| Crystal | Symmetry | Method | r2SCAN superconducting transition temperature from isotropic Eliashberg theory [K] |
|---|---|---|---|
| rhombohedral ordered Hf0.5Ti0.5N | R-3m | isotropic Eliashberg theory in r2SCAN | 10.5 |
| orthorhombic SnTaTi2 | Cmcm | isotropic Eliashberg theory in r2SCAN | 1.2 |
| MAX-phase GaTi2N | - | isotropic Eliashberg theory in r2SCAN | 0.0 |
| AlTa2C MAX phase | - | isotropic Eliashberg theory in r2SCAN | 0.0 |